First-principles data

HSE predicts that AlGa4NPAs3 (Cm) has a hole mass (harmonic mean over directions) of 0.333 m_e and an energy of mixing from Ga5NPAs3 and Al5NPAs3 in the Cm structure of 27.45 meV/atom.

r²SCAN predicts that Ca2LaNbO6 (I4/m) (remark: doubtful) has a hole mass (harmonic mean over directions) of 1.584 m_e.

HSE predicts that Pb7Se2Te5 (#12) (remark: doubtful) has a hole mass (harmonic mean over directions) of 0.121 m_e.

vdW-DF-cx gives BaGaO5Ta (#15) a hole mass (harmonic mean over directions) of 2.664 m_e.

r²SCAN gives Cd4MgS6Zn (#156) a hole mass (harmonic mean over directions) of 0.499 m_e.

DFT-LDA predicts that AlIn2N4Sc (#10) has a hole mass (harmonic mean over directions) of 0.446 m_e.

optB88-vdW predicts that Al3AsPSb (#21) has a hole mass (harmonic mean over directions) of 0.257 m_e.

GGA-PBEsol gives AlInN8Sc6 (#160) (remark: doubtful: the gap is so narrow that the bands may be inverted) a hole mass (harmonic mean over directions) of 0.628 m_e.

r²SCAN predicts that HfLiPtTl (#216) has a hole mass (harmonic mean over directions) of 0.459 m_e.

WC predicts that Li4Rb4Se3Te (#107) (remark: doubtful) has a hole mass (harmonic mean over directions) of 0.877 m_e.

HSE predicts that Cu3In2O6Sc (#12) (remark: doubtful) has a hole mass (harmonic mean over directions) of 2.334 m_e.

GGA-PBEsol predicts that NaMgCuSe2 (P2/c) has a hole mass (harmonic mean over directions) of 0.805 m_e, a shear modulus (Hill average) of 11.92 GPa, a Young's modulus (Hill average) of 31.00 GPa, a Poisson's ratio (Hill average) of 0.300 and a longitudinal speed of sound in a polycrystal of 3.270 km/s.

TM predicts that As4BeMgSn2 (#82) has a hole mass (harmonic mean over directions) of 0.168 m_e.

r2SCAN+rVV10 predicts that Ge2I6V (#12) has a hole mass (harmonic mean over directions) of 1.141 m_e and a largest spin moment on one atom of 2.783 μB.

r²SCAN gives AgBiSTe (#160) a hole mass (harmonic mean over directions) of 0.259 m_e.

GGA-PBEsol gives CsGaSe2 (#15) a hole mass (harmonic mean over directions) of 1.253 m_e, a shear modulus (Hill average) of 6.87 GPa, a Young's modulus (Hill average) of 17.64 GPa, a Poisson's ratio (Hill average) of 0.284, a longitudinal speed of sound in a polycrystal of 2.249 km/s and a transverse speed of sound in a polycrystal of 1.236 km/s.